Calculated properties

Crystal, Space group, Case, Functional, Result
molybdenum manganese gallium nitride MoMnGaN, "P-3m1, trigonal", -, DFT-PBEsol, cell length a 2.835 Å; lattice parameter c 13.20 Å
chalcopyrite ZnSnAs2, I-42d, "Se substituting for As, 1 in 16", DFT-r2SCAN, cell length a 5.892 Å; lattice parameter c 11.79 Å; average of the 4 shortest interatomic distances from the doping site 2.645 Å; volume change per atom 1.170 %
rubidium platinum arsenide Rb2PtAs2, "Cmcm, orthorhombic", -, DFT-r2SCAN, cell length a 6.712 Å; lattice parameter b 14.61 Å; lattice parameter c 6.318 Å; volumetric mass density 5.530 g cm⁻³; mean NN distance 2.845 Å; minimum interatomic distance 2.419 Å
B2 W0.5Mo0.5, -, "Nb on the W site, 25% Nb", DFT-r2SCAN, cell length a 3.176 Å; average of the 8 shortest interatomic distances from the doping site 2.751 Å; volume change per atom 1.281 %
titanium tantalum antimonide TiTaSb, "I4/mmm, tetragonal", -, DFT-r2SCAN, cell length a 4.035 Å; lattice parameter c 14.33 Å; volumetric mass density 9.982 g cm⁻³; mean NN distance 2.813 Å; minimum interatomic distance 2.793 Å
ordered Sn0.375Ge0.625Se0.125Te0.875, "P1, triclinic", -, DFT-PBEsol, cell length a 4.231 Å; lattice parameter b 7.483 Å; lattice parameter c 14.09 Å
In5NP4, "I-4, tetragonal", "Ge on the P site, 1 in 16", DFT-r2SCAN, cell length a 9.034 Å; lattice parameter c 5.750 Å; average of the 4 shortest interatomic distances from the doping site 2.600 Å; volume change per atom 0.652 %
scandium indium hafnium nitride Sc2InHf2N5, "C2/m, monoclinic", -, DFT-PBEsol, cell length a 5.519 Å; lattice parameter b 3.186 Å; lattice parameter c 13.32 Å
intermetallic Rh2Al3, "P-3m1, trigonal", -, DFT-r2SCAN, cell length a 4.160 Å; lattice parameter c 5.094 Å; volumetric mass density 6.237 g cm⁻³; mean NN distance 2.500 Å; minimum interatomic distance 2.492 Å
W3NbS6Se2, "Amm2, orthorhombic", -, r²SCAN+D3(BJ), cell length a 25.07 Å; lattice parameter b 3.231 Å; lattice parameter c 5.594 Å; volumetric mass density 7.291 g cm⁻³; mean NN distance 2.452 Å; mean separation ⟨d⟩ between niobium and its 6 closest neighbors 2.554 Å
lead(II) iodide, -, "Sn on the Pb site in a sheet, 1 in 12", DFT-r2SCAN, cell length a 4.618 Å; thickness excluding van der Waals radii 3.733 Å; average of the 6 shortest interatomic distances from the doping site 3.210 Å; relative variation of the area per atom -0.337 %
rhombohedral perovskite NiLaO3, -, "H on the O site, 1 in 24", DFT-r2SCAN, cell length a 5.457 Å; lattice parameter c 13.10 Å; average of the 2 shortest interatomic distances from the doping site 1.806 Å; volume change per atom -0.151 %
TiCu9In2, R-3m, -, DFT-r2SCAN, cell length a 4.864 Å; lattice parameter c 24.17 Å
titanium vanadium carbide Ti5VC3, "Cmmm, orthorhombic", -, DFT-r2SCAN, cell length a 7.110 Å; lattice parameter b 20.85 Å; lattice parameter c 3.096 Å
chalcopyrite AIS, -, "Tl on the In site, 1 in 8", DFT-r2SCAN, cell length a 5.903 Å; lattice parameter c 11.37 Å; average of the 4 shortest interatomic distances from the doping site 2.558 Å; volume change per atom 0.568 %
ordered In0.75Ga0.25P0.5As0.5, "R3m, rhombohedral", "Ge on the As site (site 3 of 4), 1 in 12", DFT-r2SCAN, cell length a 4.162 Å; lattice parameter c 82.23 Å; average of the 4 shortest interatomic distances from the doping site 2.540 Å; volume change per atom 0.030 %